First-principles data

PtK2Se2 in Immm by DFT (PBEsol) → lowest Γ-point phonon frequency excluding acoustic modes (imaginary reported as negative) 63.44 1/cm, orientationally averaged electronic relative permittivity εr,∞ 6.285, direction-averaged n(0) 2.507
Ag3ScMg4 in Im-3m by HSE06 hybrid DFT → calculated band gap 0.0 eV